Computed values

DFT-r2SCAN gives La3Y3Au4 (Amm2) a slope of ln(magnetic moment) vs. ln(volume) of 3.08 and a K of 65.6 GPa. r2SCAN+rVV10 shifted to the HSE06 gap gives BaNdAuSe₂S (Cmcm, orthorhombic) (remark: 4f levels left out) a theoretical onset–gap separation (E$_{onset}$ − E$_{gap}$) of 0.49 eV, a direct absorption onset at α = 10 μm⁻¹ of 3.04 eV, a 589 nm absorption coefficient due to k-conserving transitions of 0.00 per μm and an ideal solar cell efficiency η (thickness L = 0.5 μm, direct absorption) of 12.0 %. DFT-r2SCAN gives Mg$_{6}$Pd$_{5}$Rh (Cmmm) a Rh 4d contribution to N(E$_{F}$) in states per eV per Rh atom of 0.26 and a Pd 4d contribution to N(E$_{F}$) in states per eV per Pd atom of 0.17. r2SCAN+rVV10 gives EuGe$_{2}$I$_{6}$ (C2/m) a conduction-band mass along the layers of 0.41 m0, a density of states effective mass for electrons of 1.0 m0, an effective conduction band density of states (300 K) of 2.7e+19 per cm³, a spacing of the two lowest conduction bands in the spin channel of the CBM of 0.28 eV, a separation between E$_{c}$↑ and E$_{c}$↓ of 0.01 eV and a hole effective mass of 13 m0.